According to r2SCAN, LaZn2 (P63/mmc) has a La 5d PDOS per atom integrated over occupied states of 2.9, an occupied La 5d band centre relative to E_F of -1.91 eV, a La 4f PDOS per atom integrated over occupied states of 0.2, an occupied La 4f band centre relative to E_F of -1.04 eV, a Zn 3d PDOS per atom integrated over occupied states of 9.9 and an occupied Zn 3d band centre relative to E_F of -7.30 eV.